Relaxed structures from a DFT study of a vacancy of O in SnO (P4/nmm)

They can include metastable forms and reference structures, such as a clean host or a free molecule. Learned potentials proposed many of the starting structures, and made any amorphous part.

A periodic cell (O59Sn60), relaxed in HSE06:
119
Lattice="-3.8079 -7.6159 9.8774 7.6159 3.8079 9.8774 -7.6159 11.4238 0" pbc="T T T"
Sn -6.645 8.623 1.146
Sn -2.869 4.747 1.153
Sn -0.957 -0.938 3.815
Sn -4.783 2.848 3.802
Sn -0.954 2.827 3.796
Sn -0.959 6.641 3.79
Sn -4.768 6.675 3.8
Sn -4.727 10.492 3.819
O -2.879 -0.947 4.936
O -2.872 2.84 4.932
O 0.948 2.837 4.937
O -0.96 4.735 4.929
O -4.785 4.754 4.937
O -2.866 6.649 4.938
O -0.952 8.543 4.93
O -4.738 8.582 4.939
O -6.641 10.492 4.939
O -0.941 -2.826 4.965
O -0.962 0.944 4.967
O -4.798 0.953 4.96
O -6.655 6.69 4.954
O -2.825 10.485 4.962
O -4.726 12.391 4.979
Sn -2.867 -2.844 6.084
Sn -2.879 0.95 6.091
Sn 0.959 0.952 6.098
Sn -2.867 4.746 6.073
Sn 0.946 4.741 6.076
Sn -6.685 4.766 6.076
Sn -6.647 8.591 6.092
Sn -2.841 8.56 6.084
Sn -2.808 12.397 6.087
Sn -4.776 -0.967 8.743
Sn -0.961 -0.963 8.743
Sn -4.779 2.847 8.723
Sn -0.965 2.84 8.728
Sn 2.856 2.851 8.72
Sn -8.57 6.685 8.748
Sn -4.748 6.674 8.731
Sn -0.955 6.658 8.737
Sn 2.848 6.652 8.74
Sn -4.742 10.484 8.732
Sn -0.923 10.478 8.749
Sn -0.886 14.297 8.74
Sn -8.633 2.866 8.753
O 4.773 2.858 9.833
O -2.858 -4.765 9.897
O -4.775 -2.864 9.894
O -0.951 -2.852 9.906
O -6.682 -0.964 9.888
O -2.871 -0.967 9.881
O 0.959 -0.952 9.863
O -8.566 0.946 9.87
O -4.774 0.941 9.871
O -0.963 0.937 9.876
O 2.858 0.958 9.875
O -2.87 2.839 9.868
O 0.94 2.842 9.864
O -6.676 2.858 9.865
O -0.965 4.744 9.867
O 2.843 4.742 9.873
O -8.539 4.794 9.88
O -4.755 4.757 9.852
O 6.66 4.761 9.889
O 0.941 6.649 9.882
O 4.75 6.649 9.884
O -6.638 6.687 9.873
O -2.854 6.665 9.888
O 2.842 8.548 9.888
O -4.732 8.59 9.87
O -0.947 8.567 9.874
O -2.829 10.499 9.876
O 0.956 10.479 9.926
O -0.923 12.402 9.883
Sn -2.845 -6.722 11.009
Sn -2.863 -2.869 11.036
Sn 0.972 -2.848 11.018
Sn -2.868 0.942 11.014
Sn 0.949 0.948 11.01
Sn -6.664 0.961 11.014
Sn 4.765 0.979 11.009
Sn -2.862 4.747 11.008
Sn 0.938 4.742 11.012
Sn 4.746 4.739 11.013
Sn -6.643 4.761 11.008
Sn -2.844 8.581 11.016
Sn 0.946 8.56 11.034
Sn -0.946 -4.778 13.679
Sn -0.949 -0.978 13.675
Sn 2.852 -0.938 13.668
Sn -4.748 2.845 13.673
Sn -0.957 2.836 13.672
Sn 2.826 2.86 13.686
Sn -4.732 6.677 13.66
Sn -0.957 6.671 13.657
Sn -0.932 10.521 13.667
O -0.944 -2.886 14.825
O -2.858 -0.982 14.805
O 0.95 -0.972 14.821
O 4.772 -0.917 14.793
O -0.956 0.926 14.812
O 2.833 0.952 14.822
O -2.856 2.834 14.824
O 0.927 2.851 14.836
O -4.728 4.769 14.792
O -0.966 4.752 14.789
O -6.631 6.669 14.796
O -2.834 6.684 14.822
O 0.921 6.665 14.818
O -4.737 8.585 14.807
O -0.942 8.606 14.772
Sn -2.844 4.755 15.946
Sn -2.836 8.601 15.936
Sn 0.975 -2.871 15.956
Sn -2.857 0.925 15.954
Sn 0.938 0.939 15.966
Sn 0.912 4.767 15.968
Sn 2.861 -0.949 18.628
Sn -0.967 2.839 18.628
